Q: What does HSE give for silver gallium diselenide (P-4m2)?
A: The theoretical band gap is 0.93 eV.
As measured, AgGaSe2 (chalcopyrite, I-42d) has a band gap of 1.83 eV (300 K).

Q: What does r²SCAN give for Ag at the Pt position (Ag_Pt) in Ti2RhPtCu2Al2 (P-4m2) (on 1 of 4 sublattice sites)?
A: The substitution energy is 2.44 eV.